First-principles data

We ran optB88-vdW//rev-vdW-DF2 on adsorbed cyclo-CCCCHCHCH on the (10-15) surface of ruthenium (remark: the same calculation in rev-vdW-DF2 missed its lab check) and found that its formation energy (against CH4(g) and H2(g)) is 6.04 eV.